Computed values

SevenNet-l3i5 (machine-learned potential) run on CdMnS₂ (Pmn2₁) finished: bulk modulus B0 = 58 GPa
PBE+D3 run on GaAl4As5 (I-4), (100) surface, 4.5 Å film finished: VBM depth below vacuum = 4.63 eV
r2SCAN run on As2Se2S, sheet finished: VBM depth below vacuum = 5.85 eV
r2SCAN run on ordered WGe₀.₅Si₁.₅ (010) surface (Amm2), t_film = 11.5 Å finished: DOS within ~0.2 eV of EF = 0.478 states/eV per atom
HSE06 run on Ba₂SbVO₆ (P4/mmm), neutral H interstitial, 30-atom supercell finished: M_tot per cell = 4.999 Bohr magnetons, highest spin magnetic moment among all atomic sites = 1.519 Bohr magnetons
PBE run on ordered Ga₁.₅Al₀.₅O₃ (Cm) finished: hole effective mass (harmonic mean over directions) = 3.443 m_0
PBE+D3(BJ) run on spinel MgIn₂O₄, neutral In monovacancy, 28-atom supercell finished: highest spin magnetic moment among all atomic sites = 0.483 Bohr magnetons
PBEsol run on hcp Cu (0001) surface (P6₃/mmc), t_film = 16.5 Å finished: DOS within ~0.2 eV of EF = 0.340 states/eV per atom
PBE+D3(BJ) run on CuAu-ordered In₀.₅Ga₀.₅Sb finished: bulk modulus B0 = 45 GPa
HSE06 run on GeSi₂N₄ (P2₁/m), neutral Ge monovacancy, 28-atom supercell (remark: doubtful: the moment doesn't fit the electron count, so bands are partly filled on this k-mesh) finished: theoretical largest Eg near the Fermi energy = 3.354 eV, theoretical electronic gap between occupied and empty levels = 0.000 eV, M_tot per cell = 3 Bohr magnetons, highest spin magnetic moment among all atomic sites = 0.794 Bohr magnetons
WC run on CaCuP (P63/mmc), neutral Ca vacancy, 24-atom cell, from the pure elements (remark: doubtful: it includes the strain energy of another functional's geometry) finished: E_form = 3.63 eV
r2SCAN run on ordered Zn₀.₅Cd₀.₅Bi₂O₆ (Pm) finished: formation energy referenced to the Pmn21 phases of ZnBi₂O₆ and CdBi₂O₆ = 7.203 meV atom⁻¹
PBEsol run on Ta₂TiC₃ (101̄0) surface (P3̄m1), t_film = 8.1 Å finished: surface energy γ = 4.13 J m-2
PBE run on ordered Hf₀.₅Zr₀.₅O₂ (010) surface (P2₁/m), t_film = 5.4 Å finished: mean NN distance = 2.017 Å, slab thickness d between the centres of the outermost atoms = 5.093 Å, minimum interatomic distance = 1.926 Å
EAM (force field) run on Co₃NiPd₄ (R3̄m) finished: c44 = 53.66 GPa, highest Gamma-point phonon wavenumber of the calculated cell = 263.2 cm⁻¹, formation energy referenced to the R3̄m phases of CoPd and NiPd = 0.403 meV atom⁻¹, νH = 0.352, longitudinal wave speed cL in a polycrystal = 5.023 km s⁻¹, polycrystalline shear wave velocity = 2.401 km s⁻¹
PBE+D3(BJ) run on Td-WTe₂, 2D sheet, 2-layer slab finished: cleavage energy = 0.59 J m-2